First-principles data

At the hybrid DFT (HSE06) level, an O vacancy near the interface of SiO2 on Si0.5Ge0.5(001) strained to Si (site in the amorphous SiO2 film, 5.6 Å off interface 2, CN = 2 (Si)) (remark: one site in one model; shallow levels aren't counted) shows a defect charge q stable over the whole Si0.5Ge0.5 bandgap of 0.00 e.